First-principles data

According to DFT (r2SCAN), CuNiVO₄ (space group Cmcm, No. 63) has a magnetic moment of 0.00 μB/atom.
At the rev-vdW-DF2 level, Mn₃Te₄ (space group R3̄m, No. 166) shows a magnetic moment of 0.54 μB/atom.